Simulation summary

Q: What does PBEsol give for cubic perovskite BaTiO3 (at 3 GPa)?
A: The theoretical band gap is 1.80 eV.
Measurements on BaTiO3 (Pm-3m) at ambient pressure find a band gap of 3.41 eV (thermal gap from high-temperature equilibrium conductivity (above 600 C), conductivity minimum vs PO2).

Q: What does optB88-vdW give for hexagonal Ir11Ni (P-6m2) (-1.2% [1-100] uniaxial strain)?
A: The density of states within about 0.4 eV of the Fermi level is 1.300 states/eV per atom.

Q: What does SevenNet-0 (machine-learned potential) give for rhombohedral Sn2PbSi2 (R3m) (remark: without LO-TO splitting)?
A: The highest zone-center phonon frequency is 316 cm-1.

Q: What does PBE give for tetragonal Ti7Ag3Al4 (P4mm) (in the Ti7Cu3Al4 lattice)?
A: The density of states within about 0.4 eV of the Fermi level is 0.941 states/eV per atom.

Task: estimate the SevenNet-0 (machine-learned potential) result for orthorhombic CoPtCu2 (Pmmm) (remark: doubtful: it relaxed to a cell whose proportions differ from the given one's by over 8%).
Answer: shear modulus (Hill average) 51.16 GPa, Young's modulus (Hill average) 140.2 GPa, Poisson's ratio (Hill average) 0.370, longitudinal speed of sound in a polycrystal 4.511 km/s, transverse speed of sound in a polycrystal 2.047 km/s and elastic Debye temperature 292.5 K

Q: What does r2SCANh give for cubic Na2LiScF6 (Fm-3m)?
A: The theoretical band gap is 8.13 eV.

Q: What does PET-OMat-S (machine-learned potential) give for a two-dimensional (2D) nanosheet of NiO (isotropic in-plane strain of -2%) (remark: without LO-TO splitting)?
A: The highest zone-center phonon frequency is 591 cm-1.

Task: estimate the AM05 result for rhombohedral Ag3AsO3 (R3c) ((0001) plane strained biaxially by -2%).
Answer: mean electron effective mass 1.00 m_e

Q: What does r2SCAN give for orthorhombic Fe2PtNi (Pmmm) (remark: doubtful: it includes the strain energy of another functional's geometry)?
A: The formation energy is -0.20 eV/atom.

Q: What does PBE give for rhombohedral NaLiTa2O6 (R32) (+3% [1-100] uniaxial strain) (remark: doubtful)?
A: The mean electron effective mass is 0.55 m_e.

Q: What does PBEsol give for monoclinic In2NSb (Cm)?
A: The shortest distance from N to its first shell of neighbours is 2.150 Å and the longest distance from N to its first shell of neighbours is 2.265 Å.

Task: estimate the PBE result for monoclinic Mg4HfSiO8 (C2/m) (+1% [010] uniaxial strain).
Answer: lattice constant a 10.40 Å, lattice constant b 6.031 Å, lattice constant c 6.022 Å, density 4.655 g/cm³, mean distance to the nearest neighbour 1.915 Å and shortest distance from O to its first shell of neighbours 1.792 Å

Task: estimate the PBE result for diamond-cubic Ge.
Answer: density 5.048 g/cm³, mean distance to the nearest neighbour 2.494 Å, lattice constant a 5.760 Å and mean distance from the Ge site to its 4 nearest neighbours 2.494 Å
Experimentally, it has a density of 5.323 g/cm³ (cubic, 298 K) and a = 5.66 Å (298 K).

Task: estimate the LDA result for trigonal MgBe2As2 (P-3m1) (remark: without LO-TO splitting).
Answer: highest zone-center phonon frequency 489 cm-1

Task: estimate the PBEsol result for rhombohedral BiFeAl2O6 (R3) (remark: not the ground state).
Answer: hole mass (harmonic mean over directions) 1.720 m_e and largest spin moment on one atom 3.901 μB

Q: What does PBEsol give for stannite Cu2HgSnSe4 ([001]–[110] shear strain: +2.25%)?
A: The theoretical band gap is 0.00 eV.
As measured, unstrained Cu2HgSnSe4 (tetragonal, I-42m) has a band gap of 0.17 eV.